Na15Ge4(110) slab in I-43d, #220
functional: DFT (r2SCAN)
surface energy: 0.32 J/m2

Ta3Ru5B2(211) slab in P4/mbm, #127
functional: DFT (r2SCAN)
surface energy: 3.20 J/m2

NiIr7 in Fm-3m, (111) surface
functional: DFT (r2SCAN)
surface energy: 2.45 J/m2

Ag2HgSnTe3S in P1, (100) surface
functional: r2SCAN+rVV10
surface energy: 0.38 J/m2

MnIn8(PF6)7F6(001) slab in P1, #1
functional: DFT (r2SCAN)
remark: perhaps lowered by a distortion
surface energy: 0.13 J/m2

Ta4ZnB(211) slab in P4/nbm, #125
functional: DFT (r2SCAN)
surface energy: 2.83 J/m2

ScPdPt6(111) slab in P4/mmm, #123
functional: DFT (r2SCAN)
surface energy: 1.89 J/m2

Ba16Ag8Sc7GaO32(100) slab in I4/mmm, #139
functional: DFT (r2SCAN)
remark: may be polar
surface energy: 1.02 J/m2